DFT results

* CoC (space group #63): r²SCAN+rVV10 E<sub>f</sub> 0.67 eV per atom
* LaYSiS<sub>5</sub> (space group #14): r²SCAN+rVV10 crystallographic density D<sub>x</sub> 3.63 g/cc, decomposition energy ΔE<sub>d</sub> (compound minus competing phases) 58 meV per atom, atomisation energy per atom 5.41 eV per atom